DFT results

| compound | space group | method | remark | ΔHf [eV per atom] | measured |
|---|---|---|---|---|---|
| Ga2SeTe2 | Imm2 | LAK | doubtful: it includes the strain energy of another functional's geometry | -0.50 | - |
| TiNbRu4Al2 | Pmm2, no. 25 | SevenNet-l3i5 (machine-learned potential) | - | -0.44 | - |
| WS3 | P4/ncc, no. 130 | HSE06 | doubtful: it relaxed to a cell whose proportions differ from the given one's by over 8% | -0.34 | - |
| In2SSe2 | Imm2, no. 44 | PET-MAD-S 1.6+D3(BJ) (machine-learned potential) | - | -0.71 | - |
| Cs2K2OAt2 | I4/mmm | r2SCAN | - | -1.56 | - |
| Sc2SbTe | P4/mmm | rSCAN | - | -1.23 | - |
| CdScAsSe | R3m, no. 160 | TPSS | - | -0.78 | - |
| MgRuAl | Pmmm, no. 47 | r2SCAN | - | -0.29 | - |
| ordered Sn0.5Si0.5P | I-42d, no. 122 | LDA | doubtful: it includes the strain energy of another functional's geometry | 0.03 | - |
| La2Y2BiSb | Imma, no. 74 | HSE06 | - | -0.98 | - |
| Mo2TiSe6 | C2/m, no. 12 | HSE06 | doubtful: it includes the strain energy of another functional's geometry | -0.78 | - |
| KSnAlF6 | P1, no. 1 | PET-MAD-S 1.6+D3(BJ) (machine-learned potential) | doubtful | -3.26 | - |
| Y2InBiO7 | Ama2, no. 40 | SevenNet-0 (machine-learned potential) | - | -2.27 | - |
| CaP2 | P21/m | MACE-MPA-0 (machine-learned potential) | - | -0.73 | - |
| ZnGa2SiN4 | I-42m, no. 121 | RPA@r²SCAN | - | -0.77 | - |
| Ta5W | C2/m, no. 12 | PET-MAD-S 1.6 (machine-learned potential) | - | -0.03 | - |
| MgSnSe3 | R-3, no. 148 | PET-OMat-S (machine-learned potential) | - | -0.63 | - |
| Ba3P2O2Te6 | P-3m1, no. 164 | WC | doubtful: it includes the strain energy of another functional's geometry | -1.15 | - |
| Ba4CaS5 | I4/mmm | PET-OMat-S+D3(BJ) (machine-learned potential) | - | -2.19 | - |
| FeBiTe | P21/c, no. 14 | HSE06 | - | 0.33 | - |
| wurtzite ZnTe | P63mc | LDA | - | -0.40 | ZnTe (zincblende (B3), F-43m): formation enthalpy -120 kJ/mol, or -0.624 eV/atom (298 K) |
| MgAg2Cu | I4/mmm | HSE06 | - | -0.10 | - |
| MgY2ScN | P4/mmm | BLYP | - | -0.87 | - |
| EuLa2O4I | P4/mmm, no. 123 | PBEsol | - | -3.08 | - |
| MnTiF6 | R-3, no. 148 | rev-vdW-DF2 | doubtful: it includes the strain energy of another functional's geometry | -3.10 | - |
| Hf2Au2CuZnAl2 | P-4m2, no. 115 | WC | doubtful: it includes the strain energy of another functional's geometry | -0.39 | - |
| In2Al4N3As3 | P3m1, no. 156 | r2SCAN | - | -0.40 | - |
| Pb5C2Ge2Sn | R3m | r²SCAN+SOC | - | 0.88 | - |
| AuPN2 | I-42d | PET-OMat-S (machine-learned potential) | - | 0.20 | - |
| In3Ga2P4As | Imm2, no. 44 | LDA | doubtful: it includes the strain energy of another functional's geometry | -0.25 | - |
| CoPdB2 | Amm2 | r2SCAN | - | -0.03 | - |
| Re2CoGa | F-43m, no. 216 | SevenNet-l3i5 (machine-learned potential) | - | 0.14 | - |